Computed values

compound, symmetry, case, measured, theory, remark, total magnetic moment per atom [μB/atom]
EuGe₂(112̄0), #191, 4.4 Å film, -, GGA-PBE, -, 2.29
LiMnAsO4, Pnma, -, -, GGA-PBE, not the ground state, 0.71
Zn₂AuMn(110), #123, 7.8 Å film, -, GGA-PBEsol, -, 0.80
L12 PdFe₃(111), -, 6.5 Å film, -, WC, -, 2.25
Fe₄SeTe₃, #42, -, -, GGA-PBE, -, 0.96
MnCdS₂(112̄0), #160, 8.2 Å film, -, GGA-PBE, not the ground state, 1.25
CoCs₃F₆, #225, -, -, GGA-PBE, not the ground state, 0.40
FeNi3O4, Pm-3m, -, -, GGA-PBE, not the ground state, 1.24
VHfTe₄, #10, -, -, r²SCAN, -, 0.25
Co₂Si(001), #62, 3.5 Å film, -, GGA-PBEsol, -, 0.64
LiNiO2, C2/m, -, -, GGA-PBE, -, 0.25
MnNiZn2, P4/mmm, "(110) surface, 7.4 Å film", -, GGA-PBEsol, -, 0.70
Sn₂VSc, #31, -, -, DFT-LDA, -, 0.33
PbFeRu₂, #225, -, -, LDA (VWN), -, 1.03
LiFeO2, R-3m, -, -, GGA-PBEsol, -, 0.25
alpha-Co(0001), #194, 11.9 Å film, -, GGA-PBEsol, -, 1.61
CuCo(001), #10, 12.1 Å film, -, WC, -, 0.81
Mn3CuC, R-3m, -, -, AM05, -, 1.29
Sn₂VS₃Se₃, #8, "sheet, 1 layer", -, PBE+D3(BJ), -, 0.11
Co₃SrBa₂O₆, #5, -, -, r²SCAN, -, 0.75
NiCoB(010), #46, 7.4 Å film, -, GGA-PBE, -, 0.29
Ta2RuCo, P4/mmm, "(110) surface, 6.4 Å film", -, GGA-PBEsol, not the ground state, 0.09
RuSrO₃, #140, -, "RuSrO3 (orthorhombic perovskite, Pnma): saturation moment per atom 0.28 μB", DFT-LDA, -, 0.21
Fe5PtNi4, P4/mmm, "(110) surface, 3.6 Å film", -, GGA-PBEsol, -, 1.80
ScLuGd₂O₆, #14, -, -, r²SCAN, -, 1.40
ZnNi₂Fe, #47, -, -, GGA-PBEsol, -, 0.87
1T-VTe₂, #164, "sheet, 1 layer", -, optB86b-vdW, -, 0.20
CoSi2, -, "(110) film, about 9 Å thick, with W for the outermost Si", -, GGA-PBEsol, -, 0.07
Fe4Co, I4/m, -, -, GGA-PBE, -, 2.34
Au4Ag, -, "(001) film, about 7 Å thick ({110} on the underlying cubic axes), with Ni for the outermost Au", -, GGA-PBE, -, 0.19
CoSO, #156, -, -, DFT-LDA, -, 0.12
tetragonal Fe2B, I4/mcm, "(101) surface, 4.8 Å film", -, r2SCAN+rVV10, -, 1.67